Calculated properties

According to r2SCAN+rVV10, AlCd$_3$In$_4$ [I4/mmm] has a plasma frequency along a of 9.45 eV, a plasma frequency along b of 9.45 eV, a plasma frequency along c of 9.26 eV and a highest plasma frequency of any direction of 9.45 eV.